| compound | case | functional | remark | result |
|---|---|---|---|---|
| amorphous SiO$_{2}$ with an amorphous HfO$_{2}$ overlayer | O atom (bonded to 3 Hf at 1.99 to 2.07 Å; 3.7 Å from the defect's centre; 3.3 Å into the amorphous HfO2 from the interface) at an O vacancy (charge 0; 5.5 Å into the amorphous HfO2 from the interface) in a stack | r2SCAN ΔSCF on HSE06 geometries | atoms' shifts narrowly missed their lab check; one small model of the interface | E$_{B}$ − ⟨E$_{B}$⟩ for O 1s (average taken inside the amorphous HfO$_{2}$ without the defect) -0.39 eV |
| amorphous InGaZnO4 (cooled at 270 K/ps) | O atom (neighbours Ga at 1.89 Å (which has 4 O), In at 2.15 Å (6 O), In at 2.30 Å (5 O), In at 2.37 Å (4 O); 2.45 Å from the defect) at interstitial H (charge -1; as H on metal; nearest metals In at 1.9 Å, In at 1.9 Å, Zn at 2.9 Å, Ga at 3.1 Å and Zn at 3.7 Å) | LAK ΔSCF on r2SCAN geometries | not checked against measurements; a learned potential made the glass; usually not the lowest form at this charge; without the cell's charged background, about 0.2 eV higher per unit of positive charge | O 1s core-level shift (CLS) from the mean O binding energy in the pristine film -0.34 eV |